{"formula": "gaseous W(OH)3", "case": "name: trihydroxotungsten", "xc": "ωB97M-V//ωB97X-D3(BJ)", "W 6s component of the MO hosting the attached electron after geometry relaxation of the anion [%]": 43, "W 5d component of the MO hosting the attached electron after geometry relaxation of the anion [%]": 39, "H 1s component of the MO hosting the attached electron after geometry relaxation of the anion [%]": 5, "fraction of the relaxed anion's excess-electron orbital outside the occupied free-atom shells [%]": 10, "RMS radius of the excess-electron orbital in the relaxed anion [Å]": 2.3}